Calculated properties

Gd4Ni6Al23 [C2/m]
functional: DFT (r2SCAN)
heat of formation: -0.53 eV per atom

FrCu2ICl2 [P21/m]
functional: r²SCAN+rVV10
mean Bader atomic volume of francium: 41.1 Å^3
mean Bader atomic volume of copper: 13.6 Å^3
mean Bader atomic volume of iodine: 40.7 Å^3
mean Bader atomic volume of chlorine: 30.1 Å^3